DFT results

formula; space group; method; remark; average electron effective mass [m0]
Sc2CuLiTe4; I-42m; optB88-vdW; -; 1.28
Al2GaScN4; P2/m; TM; -; 0.31
ZrNa2Li2S3Se; P1; r2SCAN meta-GGA; -; 0.92
LaBiFeAlO6; R3; HSE03; not the ground state; 0.89
BiYRb2Te4; P2/m; r2SCAN meta-GGA; doubtful; 0.28
SnBaF4; P4/mmm; MS1; -; 0.55
MgLaAsO; P4/nmm; r2SCAN+rVV10; -; 0.42
BiMgBaH; P3m1; DFT (PBEsol); -; 0.26
AuSr2As; R-3m; M06-SX; -; 0.23
AlGaHgSeTe3; P1; PBEsol+D3(BJ); -; 0.12
Li2NaRbTe2; P4mm; DFT (PBEsol); -; 0.24
ZnBeGe2P2As2; P1; TPSS; doubtful; 0.40
Y2InSc3N6; P3m1; TASK; -; 0.40
La2CF2; P-3m1; rVV10; -; 0.70
Al4GeHfO10; Amm2; r2SCAN meta-GGA; -; 0.53
GeHfO4; Cmmm; r2SCAN meta-GGA; -; 0.37
Ca4AsTe2Cl; I4/mmm; BLYP; doubtful; 0.40
CuLu3O6; P-1; r2SCAN meta-GGA; -; 1.67
HfAu2Rb2S4; C222; HISS+SOC; -; 0.32
RbCd2BO3Cl2; R32; r2SCAN+D3(BJ); -; 0.53
MgSiO3; C2/m; optB88-vdW; -; 0.43
BiAuNaCs; Ama2; r2SCAN meta-GGA; doubtful; 0.27
Pb4CdSTe4; R3m; DFT (PBEsol); -; 0.16
VRbN2; Fd-3m; N12-SX; -; 0.29
AlAgCl3Br; P1; mTASK; -; 0.71
SnTi2Sr3O9; P-3m1; DFT (PBEsol); -; 1.16
SnPb4SeTe4; C2/m; r2SCAN meta-GGA; doubtful; 0.15
Al5GaAs5Sb; P3m1; mBEEF; -; 0.12
La2C2P4ClF; Pm; vdW-DF2; -; 0.78
AgKO; P4/nmm; TASK; -; 0.53
LuRb2SbTe4; P2/m; DFT (PBEsol); doubtful; 0.19
Ag4Li4SeS3; Cm; DFT (PBEsol); -; 0.23